Simulation summary

Task: estimate the PBEsol result for mu-Nb₆Co₇ (space group R3̄m).
Answer: total magnetic moment per atom 0.1 μB per atom